Task: estimate the r2SCAN result for GdYPt2Ga4 in Amm2.
Answer: Pt 5d electron count per atom (filled states) 8.9, barycentre of the filled part of the Pt 5d band referenced to the Fermi energy -3.68 eV, Ga 4s electron count per atom (filled states) 1.1, barycentre of the filled part of the Ga 4s band referenced to the Fermi energy -6.80 eV, Ga 4p electron count per atom (filled states) 2.2 and barycentre of the filled part of the Ga 4p band referenced to the Fermi energy -3.15 eV

Q: What does r2SCAN give for Au2Ga2Sn in P63/mmc?
A: The L* value is 90, the CIE 1976 a* coordinate is 0.00, the CIELAB b* is -1 and the metric chroma C*$_{ab}$ is 1.

Q: What does r2SCAN give for zirconium cobalt boride (ZrCo$_3$B$_2$) in #166?
A: The optical absorption per unit volume of a small spherical particle in water between 400 and 700 nm is 14 μm²/μm³ and the optical absorption per unit volume of a small spherical particle in water between 700 and 1350 nm is 3.7 μm²/μm³.

Q: What does r²SCAN+U give for silver iron scandium oxide (Ag$_2$FeScO$_4$) in #164?
A: The volume is 13.2 A^3/atom.

Q: What does r2SCAN give for rubidium silver hafnium fluoride (RbAg$_2$HfF$_8$) in #12?
A: The local magnetic moment on Ag is 0.30 μB.

Q: What does r2SCAN give for intermetallic LaFeAl$_5$ in #123?
A: The V$_{zz}$(La) is 0.11 ×10²¹ V/m², the La-site field-gradient asymmetry parameter is 0.00, the absolute value of the nuclear quadrupole coupling constant of lanthanum is 0.537 MHz, the highest zero-field quadrupole resonance frequency of the La nuclei is 0.115 MHz, the V$_{zz}$(Fe) is 0.94 ×10²¹ V/m² and the Fe-site field-gradient asymmetry parameter is 0.00.

Q: What does r2SCAN give for lanthanum aluminum germanide (La$_2$Al$_3$Ge) in #187?
A: The partial DOS of La 5d states at E$_F$ per eV and La atom is 0.76, the partial DOS of La 4f states at E$_F$ per eV and La atom is 0.061, the partial DOS of Al 3p states at E$_F$ per eV and Al atom is 0.17, the partial DOS of Ge 4s states at E$_F$ per eV and Ge atom is 0.019 and the partial DOS of Ge 4p states at E$_F$ per eV and Ge atom is 0.18.

Task: estimate the r2SCAN result for intermetallic ScMg$_2$Co in #99.
Answer: imaginary part of the interband dielectric function at 3 eV 13 and imaginary part of the interband dielectric function at 5 eV 4.8

Task: estimate the r2SCAN result for intermetallic Sc$_4$MgGa$_3$ in #166.
Answer: imaginary part of the interband dielectric function at 0.5 eV 16, imaginary part of the interband dielectric function at 0.75 eV 16, imaginary part of the interband dielectric function at 1 eV 16, imaginary part of the interband dielectric function at 1.25 eV 17, imaginary part of the interband dielectric function at 1.5 eV 30 and imaginary part of the interband dielectric function at 2 eV 27

Task: estimate the r2SCAN result for palladium gold antimonide (Pd$_5$AuSb) in #123.
Answer: volume 17.0 A^3/atom

Q: What does r2SCAN give for Y2NiIrAl4 in Amm2 (remark: metallic, and in good metals electrons carry most of the heat)?
A: The B/G ratio is 1.78, the longitudinal elastic wave velocity (v$_l$) is 5.40 km/s, the transverse sound velocity is 3.06 km/s, the mean sound velocity v$_m$ is 3.41 km/s, the θ$_D$ is 384 K and the minimum phonon thermal conductivity is 0.92 W/(m K).

Q: What does r2SCAN give for Ag$_2$SeS in #8?
A: The spectral reflectance R(λ) at 450 nm is 52 %, the spectral reflectance R(λ) at 550 nm is 62 %, the spectral reflectance R(λ) at 633 nm is 61 % and the spectral reflectance R(λ) at 650 nm is 61 %.

Q: What does r2SCAN give for intermetallic CaLa$_2$YIr in #123?
A: The unscreened free-electron (Drude) plasma energy is 2.97 eV, the lowest principal unscreened plasma frequency is 2.86 eV, the first (lowest) plasmon energy is 10.57 eV, the negative of the ratio of the real to the imaginary part of the permittivity at 633 nm is 0.09, the solar absorptivity of the opaque material is 44 % and the luminous transmittance T$_{lum}$ for a 10 nm thin film is 32 %.

Q: What does r²SCAN+rVV10 give for calcium tin bromide (Ca$_3$SnBr$_8$) in #166?
A: The average electron effective mass is 0.51 mₑ.

Task: estimate the r2SCAN result for palladium platinum boride (Pd$_3$PtB) in #71.
Answer: density of states at the Fermi level with spin-orbit coupling 0.32 per eV per atom

Task: estimate the r2SCAN result for intermetallic Sr$_2$MgCu$_2$ in #127 (remark: metallic, and in good metals electrons carry most of the heat).
Answer: B/G ratio 2.61, longitudinal elastic wave velocity (v$_l$) 3.49 km/s, transverse sound velocity 1.76 km/s, mean sound velocity v$_m$ 1.97 km/s, θ$_D$ 196 K and minimum phonon thermal conductivity 0.43 W/(m K)